{"formula": "Hf4ZrC2N3", "sg": "I4mm", "case": "(110) surface, 4.6 Å film", "xc": "r2SCAN", "remark": "doubtful", "work function [eV]": 2.98}
{"formula": "Sn₆Rh₄La(001) surface", "sg": "I4̄2m", "case": "thickness t = 14.4 Å", "xc": "BLYP", "work function [eV]": 4.04}
{"formula": "Au₅Pt₄(110) surface", "sg": "I4/mmm", "case": "thickness t = 12.1 Å", "xc": "SG4", "work function [eV]": 5.51}
{"formula": "BiIn₂Te(001) surface", "sg": "Cmcm", "case": "thickness t = 6.1 Å", "xc": "r2SCAN+D4", "work function [eV]": 4.59}
{"formula": "α2-trititanium aluminide(101̄0) surface", "case": "thickness t = 9.9 Å", "xc": "LDA", "work function [eV]": 3.43}
{"formula": "Ti₂Ge(101̄0) surface", "sg": "P6₃/mmc", "case": "thickness t = 11.6 Å", "xc": "r2SCAN", "work function [eV]": 4.13}
{"formula": "Mg2Rh3In", "sg": "P4/mmm", "case": "(110) surface, 8.9 Å film", "xc": "r2SCAN", "work function [eV]": 4.38}
{"formula": "MgAu2ZnAl", "sg": "P3m1", "case": "(11-20) surface, 4.4 Å film", "xc": "r2SCAN", "work function [eV]": 4.13}
{"formula": "Al₃NiPt₂Hf₃(101̄0) surface", "sg": "P6̄2m", "case": "thickness t = 12.2 Å", "xc": "PBEsol", "work function [eV]": 4.14}
{"formula": "MnAsSe", "case": "(001) surface slab, thickness t ≈ 8 Å (ordered-cell indices)", "xc": "v2-sregTM", "remark": "doubtful", "work function [eV]": 4.84}
{"formula": "Mo₂VTi₂(0001) surface", "sg": "R3̄m", "case": "thickness t = 18.0 Å", "xc": "PBEsol", "work function [eV]": 3.59}
{"formula": "Pd₄IrMg₅(110) surface", "sg": "P4/mmm", "case": "thickness t = 9.0 Å", "xc": "HSE06", "work function [eV]": 4.11}